Calculated properties

Formula; Space group; Case; Method; Remark; Result
Mo-Al compound MoAl4; Cm; r2SCAN cell and atomic positions, with b > a > c; LAK + Boltzmann transport with a constant relaxation time; "the same calculation in r2SCAN missed its lab check on Hall coefficients for a constant mean free path; the mean Hall coefficient's sign depends on the scattering that is assumed; so anisotropic that a polycrystal's value can lie far from the mean"; directional mean of the ordinary Hall coefficient for ω_cτ ≪ 1 at 295 K (R_H < 0 for electrons) -3.62 ×10⁻¹⁰ m³/C
SrMgPt; Pnma; r2SCAN structure, axes b < a < c; HSE06 + Boltzmann transport with a constant relaxation time; "the same calculation in r2SCAN missed its lab check on Hall coefficients for a constant mean free path; the mean Hall coefficient's sign depends on the scattering that is assumed"; "ordinary Hall effect (OHE) coefficient in a weak a-axis magnetic field at 295 K (negative for electrons) -1.35 ×10⁻¹⁰ m³/C; ordinary low-field Hall coefficient R_H for B ∥ b at 295 K (negative for electrons) 4.06 ×10⁻¹⁰ m³/C; low-field ordinary Hall coeff. (295 K, B ∥ c, n-type negative) -0.928 ×10⁻¹⁰ m³/C; directional mean of the ordinary Hall coefficient for ω_cτ ≪ 1 at 295 K (R_H < 0 for electrons) 0.592 ×10⁻¹⁰ m³/C"
4H-Ag; P63/mmc; r2SCAN structure; LAK + Boltzmann transport with a constant mean free path; the same calculation in r2SCAN missed its lab check; "ordinary Hall effect (OHE) coefficient in a weak a-axis magnetic field at 295 K (negative for electrons) -0.822 ×10⁻¹⁰ m³/C; low-field ordinary Hall coeff. (295 K, B ∥ c, n-type negative) -0.600 ×10⁻¹⁰ m³/C; directional mean of the ordinary Hall coefficient for ω_cτ ≪ 1 at 295 K (R_H < 0 for electrons) -0.748 ×10⁻¹⁰ m³/C"
Ta-Sn compound TaSn2; Fddd; r2SCAN-optimized geometry with lattice parameters a < b < c; HSE06 + Boltzmann transport with a constant relaxation time; the same calculation in r2SCAN missed its lab check on Hall coefficients for a constant mean free path; "ordinary Hall effect (OHE) coefficient in a weak a-axis magnetic field at 295 K (negative for electrons) -5.56 ×10⁻¹⁰ m³/C; ordinary low-field Hall coefficient R_H for B ∥ b at 295 K (negative for electrons) -4.18 ×10⁻¹⁰ m³/C; low-field ordinary Hall coeff. (295 K, B ∥ c, n-type negative) 2.69 ×10⁻¹⁰ m³/C; directional mean of the ordinary Hall coefficient for ω_cτ ≪ 1 at 295 K (R_H < 0 for electrons) -2.35 ×10⁻¹⁰ m³/C"
damiaoite (PtIn2); -; -; r2SCAN + Boltzmann transport with electron-phonon scattering; this method missed its lab check on Hall coefficients for a constant mean free path; "295 K ordinary Hall coeff. (low field, − for electrons, + for holes) 1.58 ×10⁻¹⁰ m³/C; phonon-limited Hall mobility μ_H at 295 K 28 cm²/Vs"
AuCu3-type LaTl3; -; -; PBEsol + Boltzmann transport with electron-phonon scattering; the same calculation in r2SCAN missed its lab check on Hall coefficients for a constant mean free path; "295 K ordinary Hall coeff. (low field, − for electrons, + for holes) -2.82 ×10⁻¹⁰ m³/C; phonon-limited Hall mobility μ_H at 295 K 14 cm²/Vs"
Ag5Pb2O6 (silver lead oxide); P-31m; DFT-r2SCAN optimised crystal structure; LAK + Boltzmann transport with a constant mean free path; the same calculation in r2SCAN missed its lab check; "ordinary Hall effect (OHE) coefficient in a weak a-axis magnetic field at 295 K (negative for electrons) -7.13 ×10⁻¹⁰ m³/C; low-field ordinary Hall coeff. (295 K, B ∥ c, n-type negative) -12.7 ×10⁻¹⁰ m³/C; directional mean of the ordinary Hall coefficient for ω_cτ ≪ 1 at 295 K (R_H < 0 for electrons) -9.00 ×10⁻¹⁰ m³/C"
cubic TaC; -; DFT-r2SCAN optimised crystal structure; PBEsol + Boltzmann transport with a constant relaxation time; the same calculation in r2SCAN missed its lab check on Hall coefficients for a constant mean free path; 295 K ordinary Hall coeff. (low field, − for electrons, + for holes) -1.01 ×10⁻¹⁰ m³/C
Zr-Ni compound Zr2Ni7; C2/m; geometry optimized at the r²SCAN level, axis convention a < c < b; r2SCAN+SOC + Boltzmann transport with a constant mean free path; the same calculation in r2SCAN missed its lab check; directional mean of the ordinary Hall coefficient for ω_cτ ≪ 1 at 295 K (R_H < 0 for electrons) 1.18 ×10⁻¹⁰ m³/C
Ca2SnGe2; P4/mbm; r2SCAN structure; HSE06 + Boltzmann transport with a constant relaxation time; the same calculation in r2SCAN missed its lab check on Hall coefficients for a constant mean free path; "ordinary Hall effect (OHE) coefficient in a weak a-axis magnetic field at 295 K (negative for electrons) -0.570 ×10⁻¹⁰ m³/C; low-field ordinary Hall coeff. (295 K, B ∥ c, n-type negative) 5.42 ×10⁻¹⁰ m³/C; directional mean of the ordinary Hall coefficient for ω_cτ ≪ 1 at 295 K (R_H < 0 for electrons) 1.43 ×10⁻¹⁰ m³/C"
Ta2Se3 (tantalum selenide); P2_1/m; r2SCAN-optimized geometry with lattice parameters b < a < c; HSE06 + Boltzmann transport with a constant relaxation time; "the same calculation in r2SCAN missed its lab check on Hall coefficients for a constant mean free path; a component's sign depends on the scattering that is assumed; so anisotropic that a polycrystal's value can lie far from the mean"; directional mean of the ordinary Hall coefficient for ω_cτ ≪ 1 at 295 K (R_H < 0 for electrons) 3.25 ×10⁻¹⁰ m³/C
Li2PtSb (lithium platinum antimonide); F-43m; DFT-r2SCAN optimised crystal structure; PBEsol + Boltzmann transport with a constant relaxation time; the same calculation in r2SCAN missed its lab check on Hall coefficients for a constant mean free path; 295 K ordinary Hall coeff. (low field, − for electrons, + for holes) 2.18 ×10⁻¹⁰ m³/C
beta-brass (CuZn); Pm-3m; -; r2SCAN + Boltzmann transport with electron-phonon scattering; "this method missed its lab check on Hall coefficients for a constant mean free path; may not be converged"; "295 K ordinary Hall coeff. (low field, − for electrons, + for holes) 0.091 ×10⁻¹⁰ m³/C; phonon-limited Hall mobility μ_H at 295 K 2.3 cm²/Vs"
ScNiSn; Pnma; r2SCAN structure, axes b < a < c; PBEsol + Boltzmann transport with a constant mean free path; "the same calculation in r2SCAN missed its lab check; so anisotropic that a polycrystal's value can lie far from the mean"; "ordinary Hall effect (OHE) coefficient in a weak a-axis magnetic field at 295 K (negative for electrons) 5.35 ×10⁻¹⁰ m³/C; ordinary low-field Hall coefficient R_H for B ∥ b at 295 K (negative for electrons) 1.51 ×10⁻¹⁰ m³/C; low-field ordinary Hall coeff. (295 K, B ∥ c, n-type negative) 3.26 ×10⁻¹⁰ m³/C; directional mean of the ordinary Hall coefficient for ω_cτ ≪ 1 at 295 K (R_H < 0 for electrons) 3.37 ×10⁻¹⁰ m³/C"
beta-LuAlB4; -; r2SCAN cell and atomic positions, with b > a > c; HSE06 + Boltzmann transport with a constant mean free path; "the same calculation in r2SCAN missed its lab check; so anisotropic that a polycrystal's value can lie far from the mean"; "ordinary Hall effect (OHE) coefficient in a weak a-axis magnetic field at 295 K (negative for electrons) -5.50 ×10⁻¹⁰ m³/C; ordinary low-field Hall coefficient R_H for B ∥ b at 295 K (negative for electrons) 3.44 ×10⁻¹⁰ m³/C; low-field ordinary Hall coeff. (295 K, B ∥ c, n-type negative) -3.49 ×10⁻¹⁰ m³/C; directional mean of the ordinary Hall coefficient for ω_cτ ≪ 1 at 295 K (R_H < 0 for electrons) -1.85 ×10⁻¹⁰ m³/C"
γ-Nb4N3; I4/mmm; r2SCAN structure; LAK + Boltzmann transport with a constant mean free path; "the same calculation in r2SCAN missed its lab check; a component's sign depends on the scattering that is assumed"; "ordinary Hall effect (OHE) coefficient in a weak a-axis magnetic field at 295 K (negative for electrons) 0.346 ×10⁻¹⁰ m³/C; low-field ordinary Hall coeff. (295 K, B ∥ c, n-type negative) -0.199 ×10⁻¹⁰ m³/C; directional mean of the ordinary Hall coefficient for ω_cτ ≪ 1 at 295 K (R_H < 0 for electrons) 0.164 ×10⁻¹⁰ m³/C"
ScRh6P4 (scandium rhodium phosphide); P-6; DFT-r2SCAN optimised crystal structure; LAK + Boltzmann transport with a constant mean free path; "the same calculation in r2SCAN missed its lab check; so anisotropic that a polycrystal's value can lie far from the mean"; "ordinary Hall effect (OHE) coefficient in a weak a-axis magnetic field at 295 K (negative for electrons) -4.72 ×10⁻¹⁰ m³/C; low-field ordinary Hall coeff. (295 K, B ∥ c, n-type negative) 2.76 ×10⁻¹⁰ m³/C; directional mean of the ordinary Hall coefficient for ω_cτ ≪ 1 at 295 K (R_H < 0 for electrons) -2.23 ×10⁻¹⁰ m³/C"
Nb5Se4 (niobium selenide); I4/m; DFT-r2SCAN optimised crystal structure; LAK + Boltzmann transport with a constant relaxation time; the same calculation in r2SCAN missed its lab check on Hall coefficients for a constant mean free path; "ordinary Hall effect (OHE) coefficient in a weak a-axis magnetic field at 295 K (negative for electrons) -1.68 ×10⁻¹⁰ m³/C; low-field ordinary Hall coeff. (295 K, B ∥ c, n-type negative) -5.98 ×10⁻¹⁰ m³/C; directional mean of the ordinary Hall coefficient for ω_cτ ≪ 1 at 295 K (R_H < 0 for electrons) -3.11 ×10⁻¹⁰ m³/C"
BaPdAs (barium palladium arsenide); P-6m2; -; RPBE + Boltzmann transport with electron-phonon scattering; "the same calculation in r2SCAN missed its lab check on Hall coefficients for a constant mean free path; without dispersion, so weakly bound layers or chains may lie too far apart; so anisotropic that a polycrystal's value can lie far from the mean"; "ordinary Hall effect (OHE) coefficient in a weak a-axis magnetic field at 295 K (negative for electrons) 4.71 ×10⁻¹⁰ m³/C; low-field ordinary Hall coeff. (295 K, B ∥ c, n-type negative) 5.70 ×10⁻¹⁰ m³/C; directional mean of the ordinary Hall coefficient for ω_cτ ≪ 1 at 295 K (R_H < 0 for electrons) 5.04 ×10⁻¹⁰ m³/C; phonon-limited μ_H at 295 K (from directional averages) 14 cm²/Vs"
La3In4Ge (lanthanum indium germanide); I4/mcm; DFT-r2SCAN optimised crystal structure; HSE06 + Boltzmann transport with a constant relaxation time; "the same calculation in r2SCAN missed its lab check on Hall coefficients for a constant mean free path; the mean Hall coefficient's sign depends on the scattering that is assumed"; "ordinary Hall effect (OHE) coefficient in a weak a-axis magnetic field at 295 K (negative for electrons) -6.84 ×10⁻¹⁰ m³/C; low-field ordinary Hall coeff. (295 K, B ∥ c, n-type negative) 4.12 ×10⁻¹⁰ m³/C; directional mean of the ordinary Hall coefficient for ω_cτ ≪ 1 at 295 K (R_H < 0 for electrons) -3.19 ×10⁻¹⁰ m³/C"
Nb4CuSi (niobium copper silicide); P4/mcc; DFT-r2SCAN optimised crystal structure; r2SCAN + Boltzmann transport with a constant mean free path; "this method missed its lab check; the mean Hall coefficient's sign depends on the scattering that is assumed; the bands' parts of the mean Hall coefficient nearly cancel, so unequal scattering could change even its sign; so anisotropic that a polycrystal's value can lie far from the mean"; "ordinary Hall effect (OHE) coefficient in a weak a-axis magnetic field at 295 K (negative for electrons) -1.22 ×10⁻¹⁰ m³/C; low-field ordinary Hall coeff. (295 K, B ∥ c, n-type negative) 2.77 ×10⁻¹⁰ m³/C; directional mean of the ordinary Hall coefficient for ω_cτ ≪ 1 at 295 K (R_H < 0 for electrons) 0.108 ×10⁻¹⁰ m³/C"
BaPdAs2 (barium palladium arsenide); Cmcm; r2SCAN cell and atomic positions, with b > a > c; PBEsol + Boltzmann transport with a constant mean free path; "the same calculation in r2SCAN missed its lab check; may not be converged; so anisotropic that a polycrystal's value can lie far from the mean"; "ordinary Hall effect (OHE) coefficient in a weak a-axis magnetic field at 295 K (negative for electrons) -6.39 ×10⁻¹⁰ m³/C; ordinary low-field Hall coefficient R_H for B ∥ b at 295 K (negative for electrons) 2.81 ×10⁻¹⁰ m³/C; low-field ordinary Hall coeff. (295 K, B ∥ c, n-type negative) 15.6 ×10⁻¹⁰ m³/C; directional mean of the ordinary Hall coefficient for ω_cτ ≪ 1 at 295 K (R_H < 0 for electrons) 4.01 ×10⁻¹⁰ m³/C"
I; Immm; r2SCAN structure, axes a < b < c; HSE06 + Boltzmann transport with a constant mean free path; "the same calculation in r2SCAN missed its lab check; without dispersion, so weakly bound layers or chains may lie too far apart; the lattice has imaginary phonons at 295 K in one or more functionals; a component's sign depends on the scattering that is assumed; so anisotropic that a polycrystal's value can lie far from the mean; numerically unsure, as it hardly conducts in one direction"; "ordinary Hall effect (OHE) coefficient in a weak a-axis magnetic field at 295 K (negative for electrons) 13.5 ×10⁻¹⁰ m³/C; ordinary low-field Hall coefficient R_H for B ∥ b at 295 K (negative for electrons) -0.310 ×10⁻¹⁰ m³/C; low-field ordinary Hall coeff. (295 K, B ∥ c, n-type negative) 2.48 ×10⁻¹⁰ m³/C; directional mean of the ordinary Hall coefficient for ω_cτ ≪ 1 at 295 K (R_H < 0 for electrons) 5.22 ×10⁻¹⁰ m³/C"
rock-salt ScBi; Fm-3m; r2SCAN structure; LAK + Boltzmann transport with a constant relaxation time; "the same calculation in r2SCAN missed its lab check on Hall coefficients for a constant mean free path; without dispersion, so weakly bound layers or chains may lie too far apart; the mean Hall coefficient's sign depends on the scattering that is assumed"; 295 K ordinary Hall coeff. (low field, − for electrons, + for holes) 11.8 ×10⁻¹⁰ m³/C
Mg-Ti-Ni compound Mg3TiNi2; Fd-3m; DFT-r2SCAN optimised crystal structure; PBEsol + Boltzmann transport with a constant relaxation time; the same calculation in r2SCAN missed its lab check on Hall coefficients for a constant mean free path; 295 K ordinary Hall coeff. (low field, − for electrons, + for holes) 3.66 ×10⁻¹⁰ m³/C
L12 NbRh3; -; DFT-r2SCAN optimised crystal structure; PBEsol + Boltzmann transport with a constant mean free path; the same calculation in r2SCAN missed its lab check; 295 K ordinary Hall coeff. (low field, − for electrons, + for holes) 0.955 ×10⁻¹⁰ m³/C
Cu5As2; Ibam; r2SCAN structure, axes c < a < b; HSE06 + Boltzmann transport with a constant mean free path; the same calculation in r2SCAN missed its lab check; "ordinary Hall effect (OHE) coefficient in a weak a-axis magnetic field at 295 K (negative for electrons) 0.698 ×10⁻¹⁰ m³/C; ordinary low-field Hall coefficient R_H for B ∥ b at 295 K (negative for electrons) 1.13 ×10⁻¹⁰ m³/C; low-field ordinary Hall coeff. (295 K, B ∥ c, n-type negative) 1.54 ×10⁻¹⁰ m³/C; directional mean of the ordinary Hall coefficient for ω_cτ ≪ 1 at 295 K (R_H < 0 for electrons) 1.12 ×10⁻¹⁰ m³/C"
La2C2Cl; C2/c; r2SCAN-relaxed structure, b < c < a; PBEsol + Boltzmann transport with a constant relaxation time; "the same calculation in r2SCAN missed its lab check on Hall coefficients for a constant mean free path; the mean Hall coefficient's sign depends on the scattering that is assumed; so anisotropic that a polycrystal's value can lie far from the mean; numerically unsure, as it hardly conducts in one direction"; directional mean of the ordinary Hall coefficient for ω_cτ ≪ 1 at 295 K (R_H < 0 for electrons) -6.49 ×10⁻¹⁰ m³/C
B2 YCd; Pm-3m; r2SCAN structure; HSE06 + Boltzmann transport with a constant mean free path; the same calculation in r2SCAN missed its lab check; 295 K ordinary Hall coeff. (low field, − for electrons, + for holes) 1.62 ×10⁻¹⁰ m³/C
TlSr2CaCu2O7; P4/mmm; r2SCAN structure; LAK + Boltzmann transport with a constant relaxation time; "the same calculation in r2SCAN missed its lab check on Hall coefficients for a constant mean free path; a component's sign depends on the scattering that is assumed; so anisotropic that a polycrystal's value can lie far from the mean; numerically unsure, as it hardly conducts in one direction"; "ordinary Hall effect (OHE) coefficient in a weak a-axis magnetic field at 295 K (negative for electrons) -22.0 ×10⁻¹⁰ m³/C; low-field ordinary Hall coeff. (295 K, B ∥ c, n-type negative) 2.78 ×10⁻¹⁰ m³/C; directional mean of the ordinary Hall coefficient for ω_cτ ≪ 1 at 295 K (R_H < 0 for electrons) -13.8 ×10⁻¹⁰ m³/C"
HfCuGe2 (hafnium copper germanide); P4/nmm; DFT-r2SCAN optimised crystal structure; LAK + Boltzmann transport with a constant mean free path; the same calculation in r2SCAN missed its lab check; "ordinary Hall effect (OHE) coefficient in a weak a-axis magnetic field at 295 K (negative for electrons) 5.89 ×10⁻¹⁰ m³/C; low-field ordinary Hall coeff. (295 K, B ∥ c, n-type negative) 1.96 ×10⁻¹⁰ m³/C; directional mean of the ordinary Hall coefficient for ω_cτ ≪ 1 at 295 K (R_H < 0 for electrons) 4.58 ×10⁻¹⁰ m³/C"
YMgIn; P-62m; r2SCAN structure; r2SCAN + Boltzmann transport with a constant relaxation time; "this method missed its lab check on Hall coefficients for a constant mean free path; the mean Hall coefficient's sign depends on the scattering that is assumed; so anisotropic that a polycrystal's value can lie far from the mean"; "ordinary Hall effect (OHE) coefficient in a weak a-axis magnetic field at 295 K (negative for electrons) -10.5 ×10⁻¹⁰ m³/C; low-field ordinary Hall coeff. (295 K, B ∥ c, n-type negative) 120 ×10⁻¹⁰ m³/C; directional mean of the ordinary Hall coefficient for ω_cτ ≪ 1 at 295 K (R_H < 0 for electrons) 32.9 ×10⁻¹⁰ m³/C"